We ran HSE06 on r2SCAN geometries on an In atom (with a share of the trapped electrons; neighbours O at 2.15, 2.23 and 2.40 Å; nearest metal Zn at 2.63 Å; 3.1 Å from the defect) at interstitial H (charge -1; as a hydroxyl; nearest metals Zn at 2.4 Å, Zn at 2.5 Å, Zn at 2.6 Å, In at 3.1 Å and Ga at 3.3 Å) in low-density amorphous structure of InGaZnO4 at 5.24 grams per cubic centimetre (remark: such values missed their lab check, which had only other elements; a learned potential made the glass; metals trap two of the electrons, and in HSE06 such forms are almost never as stable as charge +1; includes a lasting rearrangement of the glass; the sign means little, as η is near 1) and found that its ¹¹⁵In C_Q is -370 MHz and its asymmetry η_Q of the quadrupole coupling tensor is 0.93.